DFT results

Formula, Symmetry, System, Method, Result
zinc-blende GaBi, -, (110)-oriented surface, RPBE, work function 4.1 eV
Hg2CdTe3, Cc, -, r2SCAN+rVV10, calculated energy gap 0.1 eV